r²SCAN predicts that Sc2HfTiIr4 (P4/mmm) has a shear modulus of 87 GPa and a Young's modulus (Y) of 226 GPa.
r²SCAN predicts that orthorhombic Mn2C (#60) has a shear modulus of 93 GPa and a Young's modulus (Y) of 233 GPa.
r²SCAN gives rhombohedral Sr3MgZrO6 (#167) a shear modulus of 56 GPa and a Young's modulus (Y) of 141 GPa.
r2SCAN+rVV10 gives BaCu2TiS4 (Ama2) a shear modulus of 21 GPa and a Young's modulus (Y) of 54 GPa.
r²SCAN predicts that orthorhombic Ca5Lu4Ge10 (#65) has a shear modulus of 41 GPa and a Young's modulus (Y) of 100 GPa.
r2SCAN+rVV10 gives tetragonal ZnGa2GeAs4 (#82) a shear modulus of 46 GPa and a Young's modulus (Y) of 114 GPa.
r²SCAN gives monoclinic Y2Be2SiO7 (#4) a shear modulus of 92 GPa and a Young's modulus (Y) of 232 GPa.
r²SCAN predicts that hexagonal Y5Ge3C (#193) has a shear modulus of 37 GPa and a Young's modulus (Y) of 97 GPa.
r2SCAN+U predicts that rhombohedral Ni4MnGe3O12 (#148) has a shear modulus of 107 GPa and a Young's modulus (Y) of 275 GPa.
r²SCAN gives monoclinic La3GdW6O24 (#5) a shear modulus of 27 GPa and a Young's modulus (Y) of 71 GPa.
r2SCAN+rVV10 gives orthorhombic HgCd2Se2S (#36) a shear modulus of 14 GPa and a Young's modulus (Y) of 38 GPa.
r²SCAN gives triclinic Mg2S2Cl3 (#2) a shear modulus of 6 GPa and a Young's modulus (Y) of 16 GPa.
r²SCAN predicts that orthorhombic LiAl7O2N6 (#55) has a shear modulus of 106 GPa and a Young's modulus (Y) of 263 GPa.
r2SCAN+rVV10 gives monoclinic Sc2GeTe4 (#12) a shear modulus of 25 GPa and a Young's modulus (Y) of 63 GPa.
r2SCAN+rVV10 predicts that InSCl (R3m) has a shear modulus of 12 GPa and a Young's modulus (Y) of 32 GPa.
r²SCAN gives orthorhombic In2SeS2 (#70) a shear modulus of 28 GPa and a Young's modulus (Y) of 72 GPa.
r2SCAN+U gives Lu2Bi2Te2O9Cl2 (P1) a shear modulus of 29 GPa and a Young's modulus (Y) of 73 GPa.
r²SCAN predicts that CuAu-type NaBi has a shear modulus of 15 GPa and a Young's modulus (Y) of 39 GPa.
r²SCAN predicts that triclinic Zn4Ti3Ge3O16 (#2) has a shear modulus of 62 GPa and a Young's modulus (Y) of 163 GPa.
r²SCAN gives orthorhombic LiTi3O4 (#38) a shear modulus of 99 GPa and a Young's modulus (Y) of 253 GPa.
r2SCAN+rVV10 predicts that CaMgTe2 (I-42d) has a shear modulus of 6 GPa and a Young's modulus (Y) of 16 GPa.
r2SCAN+rVV10 predicts that orthorhombic LiMgMnIn14As16 (#42) has a shear modulus of 25 GPa and a Young's modulus (Y) of 66 GPa.
r2SCAN+rVV10 gives trigonal Sb2(PO4)2(P2O7) (#147) a shear modulus of 50 GPa and a Young's modulus (Y) of 115 GPa.
r2SCAN+rVV10 predicts that orthorhombic Ac3BiSc2S6 (#36) has a shear modulus of 27 GPa and a Young's modulus (Y) of 71 GPa.
GGA-PBEsol predicts that TiSi2-type titanium digermanide has a shear modulus of 94 GPa and a Young's modulus (Y) of 225 GPa.
r²SCAN predicts that Sc3Ti2Ge3 (Pnma) has a shear modulus of 63 GPa and a Young's modulus (Y) of 155 GPa.
r²SCAN gives Cu2HgSnTe4 (I-42m) a shear modulus of 21 GPa and a Young's modulus (Y) of 54 GPa.
r²SCAN predicts that cubic Ba2InVO6 (#225) has a shear modulus of 90 GPa and a Young's modulus (Y) of 228 GPa.
r2SCAN+rVV10 predicts that triclinic Li2InGaSi2Te2Se6 (#1) has a shear modulus of 17 GPa and a Young's modulus (Y) of 43 GPa.
r²SCAN predicts that tetragonal Zr2WCd2 (#139) has a shear modulus of 40 GPa and a Young's modulus (Y) of 105 GPa.
r²SCAN predicts that hexagonal TiTa3N4 (#187) has a shear modulus of 231 GPa and a Young's modulus (Y) of 562 GPa.
r²SCAN gives orthorhombic CeNi4Si (#65) a shear modulus of 67 GPa and a Young's modulus (Y) of 177 GPa.